[rVV10] Bi₂Sb₄S₃Te₆ in Cm, 2D sheet, number of layers: 2: cleavage energy = 0.4 J/m²
[r2SCAN+rVV10] SrCaRu₂O₆ in Amm2, phosphorus-on-oxygen substitution (P_O) (site 2 of 4), site fraction 1/18 (remark: doubtful: it includes the strain energy of another functional's geometry): substitution energy E_sub = 5.2 eV